Computed values

## monoclinic Ag1 In1 S1 Se1 in Cc
HSE06 + SOC results
Seebeck coefficient at zero doping and 900 K with 1/τ(E) ∝ DOS(E): -683 μV/K

## PdS2 in C2/m
r2SCAN + SOC results
remark: The undoped crystal's own electrons and holes change the coefficient by 10 μV/K or more up to 10¹⁹ per cm³ at 300 K, up to 10²⁰ at 600 K and up to 10²⁰ at 900 K, and the second set's often at heavier doping and lower temperature too. Those values, of which some even have their sign reversed, hang on the gap, and on giving electrons and holes the same relaxation time. r2SCAN usually makes a gap too narrow. HSE06 gives these bands a gap of 0.84 eV
Seebeck coefficient at zero doping and 300 K with 1/τ(E) ∝ DOS(E): -181 μV/K
Seebeck coefficient at zero doping and 600 K with 1/τ(E) ∝ DOS(E): -60 μV/K
Seebeck coefficient at zero doping and 900 K with 1/τ(E) ∝ DOS(E): -26 μV/K

## orthorhombic tin sulfide SnS in Cmcm
HSE06 + SOC results
Seebeck coefficient at zero doping and 900 K with 1/τ(E) ∝ DOS(E): -652 μV/K

## cubic strontium palladium silicide SrPdSi in P2_13
r2SCAN + SOC results
remark: The undoped crystal's own electrons and holes change the coefficient by 10 μV/K or more up to 10²¹ per cm³ at 300 K, up to 10²¹ at 600 K and up to 10²¹ at 900 K, and the second set's often at heavier doping and lower temperature too. Those values hang on the overlap, and on giving electrons and holes the same relaxation time. HSE06 gives these bands no gap
Seebeck coefficient at zero doping and 300 K with 1/τ(E) ∝ DOS(E): 4 μV/K
Seebeck coefficient at zero doping and 600 K with 1/τ(E) ∝ DOS(E): 8 μV/K
Seebeck coefficient at zero doping and 900 K with 1/τ(E) ∝ DOS(E): 13 μV/K

## tetragonal intermetallic Zr2Pd2InBi in I-42d
r2SCAN + SOC results
remark: The undoped crystal's own electrons and holes change the coefficient by 10 μV/K or more up to 10¹⁹ per cm³ at 600 K and up to 10²⁰ at 900 K, and the second set's often at heavier doping and lower temperature too. Those values, of which some even have their sign reversed, hang on the gap, and on giving electrons and holes the same relaxation time. HSE06 gives these bands a gap of 0.56 eV
Seebeck coefficient at zero doping and 300 K with 1/τ(E) ∝ DOS(E): -333 μV/K
Seebeck coefficient at zero doping and 600 K with 1/τ(E) ∝ DOS(E): -232 μV/K
Seebeck coefficient at zero doping and 900 K with 1/τ(E) ∝ DOS(E): -197 μV/K

## PdSnSe4 in C2/m
HSE06 + SOC results
Seebeck coefficient at zero doping and 300 K with 1/τ(E) ∝ DOS(E): 519 μV/K
Seebeck coefficient at zero doping and 600 K with 1/τ(E) ∝ DOS(E): 283 μV/K
Seebeck coefficient at zero doping and 900 K with 1/τ(E) ∝ DOS(E): 202 μV/K

## rhombohedral Cu3 Se1 Ta1 Te3 in R3m
r2SCAN + SOC results
remark: The undoped crystal's own electrons and holes change the coefficient by 10 μV/K or more up to 10¹⁸ per cm³ at 900 K, and the second set's often at heavier doping and lower temperature too. Those values hang on the gap, and on giving electrons and holes the same relaxation time. r2SCAN usually makes a gap too narrow. HSE06 gives these bands a gap of 1.60 eV
Seebeck coefficient at zero doping and 600 K with 1/τ(E) ∝ DOS(E): 930 μV/K
Seebeck coefficient at zero doping and 900 K with 1/τ(E) ∝ DOS(E): 609 μV/K

## tetragonal tantalum nitride TaN in I4_1md
HSE06 + SOC results
Seebeck coefficient at zero doping and 600 K with 1/τ(E) ∝ DOS(E): 613 μV/K
Seebeck coefficient at zero doping and 900 K with 1/τ(E) ∝ DOS(E): 418 μV/K

## stannite Ag2CdGeSe4
r2SCAN + SOC results
remark: The undoped crystal's own electrons and holes change the coefficient by 10 μV/K or more up to 10¹⁹ per cm³ at 600 K and up to 10²⁰ at 900 K, and the second set's often at heavier doping and lower temperature too. Those values, of which some even have their sign reversed, hang on the gap, and on giving electrons and holes the same relaxation time. r2SCAN usually makes a gap too narrow. HSE06 gives these bands a gap of 0.81 eV
Seebeck coefficient at zero doping and 300 K with 1/τ(E) ∝ DOS(E): -421 μV/K
Seebeck coefficient at zero doping and 600 K with 1/τ(E) ∝ DOS(E): -195 μV/K
Seebeck coefficient at zero doping and 900 K with 1/τ(E) ∝ DOS(E): -124 μV/K

## trigonal strontium cadmium phosphide SrCd2P2 in P-3m1
r2SCAN + SOC results
Seebeck coefficient at zero doping and 600 K with 1/τ(E) ∝ DOS(E): -883 μV/K
Seebeck coefficient at zero doping and 900 K with 1/τ(E) ∝ DOS(E): -574 μV/K

## α-Ta2C in P-3m1
r2SCAN + SOC results
remark: The undoped crystal's own electrons and holes change the coefficient by 10 μV/K or more up to 10²¹ per cm³ at 300 K, up to 10²¹ at 600 K and up to 10²¹ at 900 K, and the second set's often at heavier doping and lower temperature too. Those values, of which some even have their sign reversed, hang on the overlap, and on giving electrons and holes the same relaxation time. r2SCAN can close a real gap. HSE06 gives these bands no gap
Seebeck coefficient at zero doping and 300 K with 1/τ(E) ∝ DOS(E): -10 μV/K
Seebeck coefficient at zero doping and 600 K with 1/τ(E) ∝ DOS(E): -27 μV/K
Seebeck coefficient at zero doping and 900 K with 1/τ(E) ∝ DOS(E): -37 μV/K

## rhombohedral intermetallic Nb2Ru3Sn2 in R3m
HSE06 + SOC results
Seebeck coefficient at zero doping and 600 K with 1/τ(E) ∝ DOS(E): -511 μV/K
Seebeck coefficient at zero doping and 900 K with 1/τ(E) ∝ DOS(E): -355 μV/K

## trigonal S1 Se4 Zn5 in P3m1
r2SCAN + SOC results
Seebeck coefficient at zero doping and 900 K with 1/τ(E) ∝ DOS(E): -1006 μV/K

## monoclinic potassium silver sulfide K2Ag4S3 in C2/m
HSE06 + SOC results
Seebeck coefficient at zero doping and 600 K with 1/τ(E) ∝ DOS(E): -519 μV/K
Seebeck coefficient at zero doping and 900 K with 1/τ(E) ∝ DOS(E): -327 μV/K

## trigonal calcium cadmium arsenide CaCd2As2 in P-3m1
r2SCAN + SOC results
remark: The undoped crystal's own electrons and holes change the coefficient by 10 μV/K or more up to 10¹⁸ per cm³ at 900 K, and the second set's often at heavier doping and lower temperature too. Those values hang on the gap, and on giving electrons and holes the same relaxation time. r2SCAN usually makes a gap too narrow. HSE06 gives these bands a gap of 0.87 eV
Seebeck coefficient at zero doping and 600 K with 1/τ(E) ∝ DOS(E): -565 μV/K
Seebeck coefficient at zero doping and 900 K with 1/τ(E) ∝ DOS(E): -380 μV/K

## monoclinic indium aluminum selenide InAlSe2 in C2/c
HSE06 + SOC results
Seebeck coefficient at zero doping and 300 K with 1/τ(E) ∝ DOS(E): -720 μV/K
Seebeck coefficient at zero doping and 600 K with 1/τ(E) ∝ DOS(E): -400 μV/K
Seebeck coefficient at zero doping and 900 K with 1/τ(E) ∝ DOS(E): -290 μV/K

## chalcopyrite BeSnAs2 in I-42d
HSE06 + SOC results
Seebeck coefficient at zero doping and 600 K with 1/τ(E) ∝ DOS(E): 305 μV/K
Seebeck coefficient at zero doping and 900 K with 1/τ(E) ∝ DOS(E): 185 μV/K

## MgInGaTe4 in I-4
HSE06 + SOC results
Seebeck coefficient at zero doping and 900 K with 1/τ(E) ∝ DOS(E): -43 μV/K

## rhombohedral strontium bismuth oxide SrBiO3 in R-3c
r2SCAN + SOC results
remark: The undoped crystal's own electrons and holes change the coefficient by 10 μV/K or more up to 10²¹ per cm³ at 300 K, up to 10²¹ at 600 K and up to 10²¹ at 900 K, and the second set's often at heavier doping and lower temperature too. Those values hang on the overlap, and on giving electrons and holes the same relaxation time. r2SCAN can close a real gap. HSE06 gives these bands no gap
Seebeck coefficient at zero doping and 300 K with 1/τ(E) ∝ DOS(E): 3 μV/K
Seebeck coefficient at zero doping and 600 K with 1/τ(E) ∝ DOS(E): 2 μV/K
Seebeck coefficient at zero doping and 900 K with 1/τ(E) ∝ DOS(E): 2 μV/K

## h-WO3 in P6/mmm
r2SCAN + SOC results
remark: The undoped crystal's own electrons and holes change the coefficient by 10 μV/K or more up to 10¹⁸ per cm³ at 600 K and up to 10¹⁹ at 900 K, and the second set's often at heavier doping and lower temperature too. Those values, of which some even have their sign reversed, hang on the gap, and on giving electrons and holes the same relaxation time. r2SCAN usually makes a gap too narrow. HSE06 gives these bands a gap of 1.68 eV
Seebeck coefficient at zero doping and 600 K with 1/τ(E) ∝ DOS(E): -767 μV/K
Seebeck coefficient at zero doping and 900 K with 1/τ(E) ∝ DOS(E): -542 μV/K

## 3R-CaGe2
r2SCAN + SOC results
remark: The undoped crystal's own electrons and holes change the coefficient by 10 μV/K or more up to 10²⁰ per cm³ at 300 K, up to 10²⁰ at 600 K and up to 10²⁰ at 900 K, and the second set's often at heavier doping and lower temperature too. Those values, of which some even have their sign reversed, hang on the overlap, and on giving electrons and holes the same relaxation time. r2SCAN can close a real gap
Seebeck coefficient at zero doping and 300 K with 1/τ(E) ∝ DOS(E): 15 μV/K
Seebeck coefficient at zero doping and 600 K with 1/τ(E) ∝ DOS(E): 54 μV/K
Seebeck coefficient at zero doping and 900 K with 1/τ(E) ∝ DOS(E): 65 μV/K

## rhombohedral lanthanum tungsten nitride LaWN3 in R3c
HSE06 + SOC results
Seebeck coefficient at zero doping and 900 K with 1/τ(E) ∝ DOS(E): -436 μV/K

## rhombohedral O12 Te1 Tl6 in R-3
r2SCAN + SOC results
remark: The undoped crystal's own electrons and holes change the coefficient by 10 μV/K or more up to 10²⁰ per cm³ at 300 K, up to 10²¹ at 600 K and up to 10²¹ at 900 K, and the second set's often at heavier doping and lower temperature too. Those values, of which some even have their sign reversed, hang on the gap, and on giving electrons and holes the same relaxation time. r2SCAN usually makes a gap too narrow. HSE06 gives these bands a gap of 0.81 eV; The holes are so heavy that they may hop rather than move in bands, which the calculation assumes
Seebeck coefficient at zero doping and 300 K with 1/τ(E) ∝ DOS(E): -104 μV/K
Seebeck coefficient at zero doping and 600 K with 1/τ(E) ∝ DOS(E): -71 μV/K
Seebeck coefficient at zero doping and 900 K with 1/τ(E) ∝ DOS(E): -58 μV/K

## Ru2SbAs3 in Pm
HSE06 + SOC results
Seebeck coefficient at zero doping and 300 K with 1/τ(E) ∝ DOS(E): 742 μV/K
Seebeck coefficient at zero doping and 600 K with 1/τ(E) ∝ DOS(E): 307 μV/K
Seebeck coefficient at zero doping and 900 K with 1/τ(E) ∝ DOS(E): 139 μV/K